Calculated properties

Formula  Symmetry  Method  Result
La₂RuIn  Amm2, No. 38  r2SCAN  absorptive part of the interband relative permittivity at 3 eV 12; absorptive part of the interband relative permittivity at 5 eV 5.3
KHgMnBr₅  C2/c, No. 15  HSE06  computed smallest valence-to-conduction band separation at the same k-point 2.55 eV; computed band gap including spin-orbit coupling 2.52 eV
LiTlZrBr₆  P3̄1c, No. 163  r²SCAN+rVV10  electron effective mass for density of states calculations 2.8 m_0; Nc at 300 K 1.2e+20 cm⁻³; gap to the next-higher conduction band 0.10 eV; hole effective mass 0.79 m_0; DOS effective mass m*_DOS (holes) 0.75 m_0; Nv at 300 K 1.6e+19 cm⁻³
Nb₃V₄Sn₂  P3̄m1, No. 164  r2SCAN  maximum spin moment within an atomic sphere 2.03 μB